the gas-phase ion-pair formation e⁻ + WF2Cl2 → WF2Cl⁺ + Cl⁻ + e⁻ was studied in r²SCAN-D4//ωB97X-D3(BJ) (remark: not checked against measurements; a ground state's spin is unsure), where its thermochemical threshold at 0 K equals 8.54 eV.

the gas-phase dissociative electron attachment e⁻ + ZnEt2(PMe3) → ZnEt(PMe3)⁻ (as loosely held pieces) + C2H5 was studied in ωB97M-V//ωB97X-D3(BJ) (remark: not checked against measurements), where its thermochemical threshold at 0 K equals 2.14 eV.